Formula & Space group & Theory & Remark & top zone-centre optical mode [1/cm] \\
\hline
rock-salt hafnium monocarbide & No. 225 & PBEsol & without LO-TO splitting & 452 \\
InAl2PAs2 & I-4m2 & PBEsol & without LO-TO splitting & 396 \\
NiCuGa & P3m1 & r2SCAN & without LO-TO splitting & 258 \\
β-LiPb & Pm-3m & PBE+D3 & without LO-TO splitting & 254 \\